We ran transition-state theory on ωB97M-V//r2SCAN+rVV10 on tricarbonyl(trimethylenemethane)ruthenium adsorbed on a full inhibitor layer of trimethoxy(phenyl)silane (bound by SiPh(OMe)3 + H* → SiC8H11O2* + CH4O; 2.1 per nm²), less one molecule per cell, on amorphous SiO2 with 4.1 OH per nm² (1.45 nm² cell) (remark: not checked against measurements; one patch of a glass that a learned potential made; the reference layer relaxed to a lower form; the slab has a lower form; with estimated vibrations) and found that its molecular desorption activation energy from the local Arrhenius slope at 250 °C is 0.72 eV, its common logarithm of k_des in s⁻¹ for the molecularly adsorbed species leaving intact at 150 °C is 9.0, its common logarithm of k_des in s⁻¹ for the molecularly adsorbed species leaving intact at 250 °C is 10.7 and its common logarithm of k_des in s⁻¹ for the molecularly adsorbed species leaving intact at 350 °C is 11.8.
When a free-standing (111) film of 5 cation layers cut from cubic P-43m HfO2 (at -6% biaxial strain, bare, held to its symmetry) is calculated with r2SCAN+rVV10 (remark: not checked against measurements; includes the effect of the field from its faces' net charge; keeps its phase only while its symmetry is held), the (E_slab − N·E_bulk)/(2A), with E_bulk at the same strain as the slab is 0.997 J/m^2, the energy difference ΔE relative to the undeformed monoclinic (P21/c) bulk crystal is 562.5 meV per cation and the energy relative to the most stable structure found for this film is 116 meV per cation.
We ran transition-state theory on rev-vdW-DF2//r2SCAN+rVV10 on bis(cyclopentadienyl)dihydridomolybdenum adsorbed on a full inhibitor layer of (dimethylamino)trimethylsilane (bound by SiMe3(NMe2) → SiC5H14N* + ½ H2; 2.0 per nm²), less one molecule per cell, on bare Mo(110) surface (1.54 nm² cell, gas at 10 Pa) (remark: not checked against measurements; with estimated vibrations) and found that its lg θ_eq for molecular adsorption at 250 °C, with no reactions considered is 0.0.
When decohesion at a (0001) layer of interstitial boron atoms in hexagonal Ru in P63/mmc, no. 194 (3.95 B per nm² or 1 per 4 primitive cells of the plane, neutral cell, cut between atomic planes 2.13 Å apart) is calculated with r2SCAN (remark: not checked against measurements), the E_seg per B atom (bulk → relaxed cleavage surface, negative values weaken cohesion) is -1.17 eV, the relative change in relaxed cleavage energy compared with the pristine crystal is -12.9 % and the relaxed work of separation W_sep (both surfaces combined) is 5.00 J/m^2.
We ran HSE06-D3//r2SCAN+rVV10 on InCp adsorbed on amorphous InGaZnO4 with 6.9 OH per nm² (coverage 0.86 per nm², intact) (remark: not checked against measurements; partly dissociated, with a bond stretched by over 18%; one small patch, and a learned potential made the glass; the surface is metastable, as it has a lower form) and found that its binding energy to the surface (negative if bound) is -0.92 eV.
We ran r2SCAN+rVV10 on the reaction Si-N + H2O → Si-OH + H-N of one molecule with one Si-N bond in Si2N2O with an amorphous structure (at one 1.75 Å bond picked as typical, with the attacked Si bonded to 4 N, and the leaving N to 3 Si at angles of 109° and 121° to the bond) (remark: a learned potential made the glass) and found that its calculated Γ-point band gap of the cell before the molecule is introduced is 4.11 eV and its calculated E_g(Γ) of the cell in the reactant complex is 4.21 eV.
We ran transition-state theory on ωB97M-V//PBE0-D3(BJ) on the gas-phase reaction Se(iPr)2 → SeH(iPr) + propene (remark: not checked against measurements) and found that its log10 of the HPL rate constant k∞ in s⁻¹ at 200 °C is -14.0, its log10 of the HPL rate constant k∞ in s⁻¹ at 300 °C is -9.0 and its log10 of the HPL rate constant k∞ in s⁻¹ at 400 °C is -5.5.
When the reaction O-H* + O-SiH2I* → (O)2SiH2* + HI (later ligand exchange; following O-H* + SiH2I2 → O-SiH2I* + HI; the grafted Si is bonded to one O of the surface) on hydroxylated α-Al2O3(0001) with 15.3 bridging OH/nm² (1.37 nm² cell) is calculated with RPBE//r2SCAN+rVV10 (remark: r2SCAN+rVV10 missed its lab check on barriers; a lower path may exist; other bonds change too; the products lie above the transition state; the saddle covers only part of the step), the effective energy barrier including the desorption step (largest climb from any state to any later state) is 0.66 eV.
We ran r2SCAN with HSE06 band edges on interstitial C in hexagonal La2O3 (remark: r2SCAN misplaces the host's 4f levels; a lower state may be missing; the host's gap may be too narrow) and found that its (4+/0) level relative to the valence band maximum is 2.83 eV and its (4+/0) level's depth below the conduction band minimum is 2.46 eV.
We ran r2SCAN on a Zn atom (neighbours O at 1.83, 1.85 and 1.91 Å; nearest metal Zn at 3.07 Å; 2.56 Å from the defect) at an O vacancy (charge +2; the missing O was bonded to 1 Ga and 3 Zn; nearest metals Zn at 2.2 Å, Ga at 2.5 Å, Zn at 2.6 Å, Zn at 2.7 Å and Zn at 3.4 Å) in amorphous 1:3:6 indium-gallium-zinc oxide (remark: not checked against measurements; a learned potential made the glass; without the cell's charged background, about 0.2 eV higher per unit of positive charge; with the core hole its sign may differ) and found that its initial-state Zn 1s core-level binding energy shift relative to the Zn average in the defect-free film is 0.82 eV and its initial-state zinc 1s core-electron binding energy minus that of the same atom without the defect is 1.04 eV.
We ran r2SCAN + T-matrix and Boltzmann transport on substitutional Pt in Si (neutral, 1e20 defects/cm³) (remark: this method missed its lab check; rough, as its electronic state depends on the k-points; rough, as an atom is too loosely held to be harmonic) and found that its phonon thermal conductivity degradation (T = 300 K) is 83 % and its added lattice thermal resistivity Δ(1/κ_L) at 300 K is 30 m K/kW.
We ran PBEsol on diffusion of Ta-site Ni via Ta vacancies in bcc Ta (path: the lowest for long-range travel) (remark: this method missed its lab check) and found that its pressure derivative of the migration barrier, dE_m/dP is 2.5 Å3, its lowest slope of migration energy vs. tensile biaxial strain in the (110) plane among hop orientations is -46 meV/%, its strain derivative of the migration barrier for biaxial strain in the (110) plane (tensile positive), maximum over orientations is -14 meV/% and its strain coefficient of the migration energy under uniaxial tension along [100] is -8 meV/%.
We ran r2SCAN-D4//PBE0-D3(BJ) on the gas-phase reaction Sb(OMe)3 → SbH(OMe)2 + HCHO (remark: not checked against measurements) and found that its reaction enthalpy ΔH_r at T = 298 K is 149.2 kJ/mol.
We ran RPBE//rev-vdW-DF2 on the dissociation step *CCHCHC(C)CHC → *CCHCHCCHC + *C on the (111) facet of Rh (remark: not checked against measurements) and found that its surface reaction energy ΔE, each adsorbate in its own cell is 0.36 eV.
When the band of the scissor of NH2 bonded to Hf and Si (the higher in wavenumber of 2 such; one mode per cell) at the reacting site after the step N-H* + Hf(OMe)4 → N-Hf(OMe)3* + MeOH on β-Si3N4(0001) covered with NH2 (6.0 nm⁻²) and NH (6.0 nm⁻²) (1.5 nm² cell) is calculated with r2SCAN+rVV10 (remark: such values missed their lab check in r2SCAN+rVV10; the product may have lower forms), the band position (harmonic approximation) is 1588 cm^-1 and the vibrational wavenumber in the harmonic approximation with hydrogen exchanged for deuterium is 1173 cm^-1.
We ran ωB97X-D3(BJ) on gaseous Ta(NEt)Cl3⁺ (doublet, cation of: trichloro(ethylimido)tantalum) and found that its Ta Hirshfeld charge is 0.77 e, its Hirshfeld charge on the ethylimido ligand is 0.21 e, its least positive Hirshfeld charge at a single Cl center is -0.01 e, its most positive chlorine Hirshfeld atomic charge is 0.02 e, its Hirshfeld spin population on the Ta atom is 0.09 and its Hirshfeld spin population on the ethylimido ligand is 0.82.